Computed values

r2SCAN-D4/SMD//B3LYP-D4 run on aqueous-phase Si–C scission by HF₂⁻ in the Si(OH)F₂-CH₂SiH₃ cluster model of SiC or SiCO, 3 extra explicit H2O, [etchant] = 1 M, associative pathway (remark: this method missed its lab check) finished: ΔG_RC relative to isolated reactants (T = 25 °C) = 7.7 kJ/mol, Gibbs energy of the first transition state relative to the separated reactants (Si-F forms and Si-O forms, 25 °C) = 78.4 kJ/mol, Gibbs free energy of the first intermediate (adduct) relative to the separated reactants at 25 °C = 34.9 kJ/mol, free energy of the second transition state (Si–O bond breaking and hydrogen transfer) with respect to the isolated reactants at 25 °C = 75.9 kJ/mol, free energy of intermediate 2 (an adduct) with respect to the isolated reactants at 25 °C = 16.1 kJ/mol, free-energy change at 25 °C on going from the isolated reactants to the third transition state (formation of the Si-F bond) = 54.3 kJ/mol